First-principles data

Q: What does r²SCAN give for Zr3TiNbBeB9 (P3m1)?
A: The phonon-limited resistivity at room temperature along the most conductive direction (r2SCAN) is 8.01 uOhm cm, the ρ_max/ρ_min over crystal directions in r2SCAN is 1.36, the ρph(77 K) from Ziman's formula with r2SCAN is 0.39 uOhm cm, the temperature coefficient of the phonon-limited resistivity at room temperature in r2SCAN is 0.522 % per K, the Drude relaxation time at room temperature (r2SCAN) is 44.5 fs and the intraband plasma energy at the r2SCAN level is 3.53 eV.

Q: What does r²SCAN give for the (101) surface of C49 TiSi2 (Cmcm)?
A: The workfunction is 4.2 eV.
When TiSi2 (Fddd) is measured, the work function is 4.1 eV.

Q: What does r²SCAN give for YAl₂C₂ (P-3m1, #164)?
A: The smallest principal value of ħω_p is 1.37 eV, the second-highest principal plasma energy divided by the highest is 1, the total solar absorptance of a smooth, flat surface is 50 %, the T_vis (daylight, 200 nm thick film) is 0.00 %, the negative of the ratio of the real to the imaginary part of the permittivity at 555 nm is 0.00 and the reflectivity at 555 nm is 19 %.

Q: What does harmonic phonons in HSE06 (with PBEsol+U's Born charges) give for SrV₄O₉ (P4/n, #85)?
A: The one-dimensional root-mean-square displacement of strontium at 298 K (HSE06) is 0.091 Å and the average vibrational frequency of Sr (HSE06) is 130 1/cm.

Task: estimate the r2SCAN, from the optical spectrum result for KMgSbTe (P4/nmm, #129).
Answer: Drude plasma frequency 4.88 eV

Task: estimate the r2SCAN+rVV10 result for a CsSrAsSe₄(010) slab (P2₁2₁2₁, #19).
Answer: specific surface energy 0.3 J/m2

Q: What does r2SCAN+rVV10 give for Pt₃AuIn₇Sn (R3m, #160)?
A: The density is 10.74 g/cm3, the decomposition energy (negative if stable) is 4 meV atom⁻¹, the atomisation energy per atom is 4.19 eV/atom and the DOS at the Fermi level is 0.32 per eV per atom.

Q: What does G0W0 with spin-orbit coupling give for zinc blende germanium carbide?
A: The theoretical electronic band gap is 2.6 eV.